DFT-r2SCAN predicts that AlAsInP (R3m, No. 160) has a lattice constant a of 4.096 Å, a lattice constant c of 20.02 Å, a density of 4.243 g/cm³, a mean distance to the nearest neighbour of 2.433 Å, a shortest distance from P to its first shell of neighbours of 2.356 Å and a longest distance from P to its first shell of neighbours of 2.532 Å.
DFT-r2SCAN gives Ni₂Pt₂V (C2/m, No. 12) a lattice constant a of 8.303 Å, a lattice constant b of 3.690 Å, a lattice constant c of 5.875 Å, a density of 14.41 g/cm³, a mean distance to the nearest neighbour of 2.567 Å and a β of the conventional cell of 134.4 °.
DFT-r2SCAN gives Ti3ZnIn2 (P4/mmm) a lattice constant a of 2.948 Å, a lattice constant c of 12.22 Å, a density of 6.860 g/cm³, a mean distance to the nearest neighbour of 2.846 Å and a mean distance from Ti to its 12 nearest neighbours of 2.927 Å.
DFT-r2SCAN gives As₂B₃InSb₂ (Amm2, No. 38) a lattice constant a of 3.652 Å, a lattice constant b of 7.764 Å, a lattice constant c of 11.00 Å, a density of 5.758 g/cm³ and a mean distance to the nearest neighbour of 2.243 Å.
DFT-r2SCAN gives AlSbTeZn (R3m, No. 160) a lattice constant a of 4.348 Å, a lattice constant c of 21.28 Å, a density of 4.886 g/cm³ and a mean distance to the nearest neighbour of 2.639 Å.
DFT-r2SCAN gives ordered Si₀.₅Ge₀.₃₇₅Sn₀.₁₂₅ (Pm, No. 6) a lattice constant a of 6.587 Å, a lattice constant b of 3.984 Å, a lattice constant c of 6.927 Å, a density of 4.100 g/cm³, a mean distance to the nearest neighbour of 2.411 Å and a β of the conventional cell of 90.03 °.
r2SCAN+D3(BJ) gives CSi (Cmmm, No. 65) a lattice constant a of 3.790 Å, a lattice constant b of 9.626 Å, a lattice constant c of 3.141 Å, a density of 2.324 g/cm³, a mean distance to the nearest neighbour of 1.620 Å and a shortest distance from C to its first shell of neighbours of 1.370 Å. Experiment gives CSi (α (6H), P63mc) a density of 3.2 g/cm³.
DFT-r2SCAN gives ordered Sn₀.₅Ge₀.₂Si₀.₃ (Imm2, No. 44) (biaxial ε∥ = -2.4%, (100) plane) a lattice constant a of 4.336 Å, a lattice constant b of 4.173 Å, a lattice constant c of 29.73 Å, a density of 5.080 g/cm³, a mean distance to the nearest neighbour of 2.558 Å and a shortest distance from Si to its first shell of neighbours of 2.422 Å.
DFT-r2SCAN gives Cu₂Se₂SiTe₂Zn (C2, No. 5) a lattice constant a of 12.78 Å, a lattice constant b of 5.761 Å, a lattice constant c of 5.737 Å, a density of 5.538 g/cm³, a mean distance to the nearest neighbour of 2.425 Å and a β of the conventional cell of 115.9 °.
DFT-r2SCAN predicts that Mg₂Pd₃Y (P4/mmm, No. 123) has a lattice constant a of 3.327 Å, a lattice constant c of 9.604 Å, a density of 7.134 g/cm³ and a mean distance to the nearest neighbour of 2.818 Å.
DFT-r2SCAN predicts that AsNOTh₂ (P3m1, No. 156) (biaxial ε∥ = +0.5%, (0001) plane) has a lattice constant a of 4.079 Å, a lattice constant c of 6.965 Å, a density of 9.416 g/cm³, a mean distance to the nearest neighbour of 2.501 Å, a shortest distance from As to its first shell of neighbours of 3.037 Å and a longest distance from As to its first shell of neighbours of 3.596 Å.
DFT-r2SCAN predicts that Fr2AgInCl6 (Fm-3m) has a lattice constant a of 10.58 Å, a density of 4.944 g/cm³, a mean distance to the nearest neighbour of 2.805 Å and a mean distance from Fr to its 12 nearest neighbours of 3.742 Å.
DFT-r2SCAN gives Na2YSbTe4 (P2/m) a lattice constant a of 7.697 Å, a lattice constant b of 4.417 Å, a lattice constant c of 7.915 Å, a density of 4.998 g/cm³, a mean distance to the nearest neighbour of 3.128 Å and a β of the conventional cell of 108.7 °.
DFT-PBEsol gives CsRbPb2Br6 (Pmn21) a lattice constant a of 4.534 Å, a lattice constant b of 9.558 Å, a lattice constant c of 16.46 Å, a density of 5.178 g/cm³ and a mean distance to the nearest neighbour of 3.076 Å.
DFT-r2SCAN gives Cd6ZnS2Se5 (R3m) a lattice constant a of 4.231 Å, a lattice constant c of 72.95 Å, a density of 5.279 g/cm³ and a mean distance to the nearest neighbour of 2.564 Å.
DFT-r2SCAN gives MoPtRh (I4mm, No. 107) a lattice constant a of 2.748 Å, a lattice constant c of 11.71 Å, a density of 14.79 g/cm³ and a mean distance to the nearest neighbour of 2.689 Å.
DFT-r2SCAN gives CSi₃Sn₄ (P3m1, No. 156) a lattice constant a of 4.078 Å, a lattice constant c of 13.54 Å, a density of 4.861 g/cm³, a mean distance to the nearest neighbour of 2.397 Å, a shortest distance from C to its first shell of neighbours of 2.217 Å and a longest distance from C to its first shell of neighbours of 2.431 Å.
DFT-r2SCAN predicts that Se₅SnZn₄ (Imm2, No. 44) (biaxial ε∥ = +1%, (001) plane) has a lattice constant a of 4.073 Å, a lattice constant b of 21.93 Å, a lattice constant c of 5.653 Å, a density of 5.097 g/cm³, a mean distance to the nearest neighbour of 2.497 Å and a shortest distance from Zn to its first shell of neighbours of 2.437 Å.
DFT-r2SCAN gives GaN₃Sc₂ (P3̄m1, No. 164) (biaxial ε∥ = +1%, (0001) plane) a lattice constant a of 3.174 Å, a lattice constant c of 7.523 Å, a density of 5.100 g/cm³, a mean distance to the nearest neighbour of 2.209 Å, a shortest distance from N to its first shell of neighbours of 2.179 Å and a longest distance from N to its first shell of neighbours of 2.252 Å.
DFT-r2SCAN gives In₄NP₂Sb (P3m1, No. 156) a lattice constant a of 4.110 Å, a lattice constant c of 13.73 Å, a density of 5.432 g/cm³ and a mean distance to the nearest neighbour of 2.444 Å.
r2SCAN+D3(BJ) predicts that Br₆PdSe₂ (P1̄, No. 2) (pressure: 3 GPa) has a lattice constant a of 3.995 Å, a lattice constant b of 7.302 Å, a lattice constant c of 8.606 Å, a density of 5.216 g/cm³, a mean distance to the nearest neighbour of 2.365 Å and a shortest distance from Pd to its first shell of neighbours of 2.403 Å.
DFT-HSE06 gives BeO₄Zn₃ (I4̄2m, No. 121) (pressure: 7.5 GPa) a lattice constant a of 4.328 Å, a lattice constant c of 8.500 Å, a density of 5.615 g/cm³, a mean distance to the nearest neighbour of 1.756 Å, a shortest distance from Be to its first shell of neighbours of 1.641 Å and a longest distance from Be to its first shell of neighbours of 1.641 Å.
DFT-r2SCAN gives Al₄AsP₂Sb (Pmm2, No. 25) (pressure: 1.5 GPa) a lattice constant a of 4.001 Å, a lattice constant b of 8.014 Å, a lattice constant c of 5.654 Å, a density of 3.357 g/cm³, a mean distance to the nearest neighbour of 2.421 Å and a shortest distance from As to its first shell of neighbours of 2.423 Å.
DFT-r2SCAN predicts that CdBe7S5Se3 (P3m1) has a lattice constant a of 3.590 Å, a lattice constant c of 23.87 Å, a density of 3.569 g/cm³ and a mean distance to the nearest neighbour of 2.161 Å.
DFT-r2SCAN gives AuCu₂NiSn₈ (I4/mmm, No. 139) a lattice constant a of 6.471 Å, a lattice constant c of 12.88 Å, a density of 8.203 g/cm³ and a mean distance to the nearest neighbour of 2.754 Å.
DFT-r2SCAN gives LaY₄ (I4/m, No. 87) a lattice constant a of 8.124 Å, a lattice constant c of 5.169 Å, a density of 4.814 g/cm³ and a mean distance to the nearest neighbour of 3.622 Å.
DFT-r2SCAN predicts that MnFePt2 (I-4m2) has a lattice constant a of 3.750 Å, a lattice constant c of 8.170 Å, a density of 14.48 g/cm³ and a mean distance to the nearest neighbour of 2.651 Å.
DFT-r2SCAN predicts that La2Ni2GeAs (P-6m2) has a lattice constant a of 4.149 Å, a lattice constant c of 8.418 Å, a density of 7.182 g/cm³ and a mean distance to the nearest neighbour of 2.659 Å.
r2SCAN+D3(BJ) predicts that HfPt₂Se₅Te (P3m1, No. 156) (biaxial ε∥ = -0.8%, (0001) plane) has a lattice constant a of 3.746 Å, a lattice constant c of 17.44 Å, a density of 8.546 g/cm³, a mean distance to the nearest neighbour of 2.584 Å, a shortest distance from Hf to its first shell of neighbours of 2.664 Å and a longest distance from Hf to its first shell of neighbours of 2.670 Å.
DFT-r2SCAN gives Cu₃Ni₃Sn₂ (Fmmm, No. 69) (biaxial ε∥ = +3%, (100) plane) a lattice constant a of 6.987 Å, a lattice constant b of 7.718 Å, a lattice constant c of 7.940 Å, a density of 9.373 g/cm³, a mean distance to the nearest neighbour of 2.603 Å and a shortest distance from Cu to its first shell of neighbours of 2.603 Å.
r2SCAN+rVV10 predicts that B₄NP₃ (Imm2, No. 44) (biaxial ε∥ = +2%, (010) plane) has a lattice constant a of 6.212 Å, a lattice constant b of 7.380 Å, a lattice constant c of 5.339 Å, a density of 2.037 g/cm³, a mean distance to the nearest neighbour of 1.667 Å and a shortest distance from B to its first shell of neighbours of 1.491 Å.
DFT-r2SCAN predicts that delafossite CuAlO2 (R-3m) has a lattice constant a of 2.843 Å, a lattice constant c of 16.97 Å, a density of 5.138 g/cm³, a mean distance to the nearest neighbour of 1.875 Å, a shortest distance from Cu to its first shell of neighbours of 1.866 Å and a longest distance from Cu to its first shell of neighbours of 1.866 Å. Experimentally, it has a = 2.858, c = 16.958 Å (delafossite) and a density of 5.104 g/cm³ (rhombohedral, X-ray).